Within r2SCAN, Sc2Ni2GeSi in P-6m2 is found to have an E_form of -0.81 eV per atom.

ScSbO4 in P2_1/c was studied in r2SCAN, where its E_form equals -2.62 eV per atom.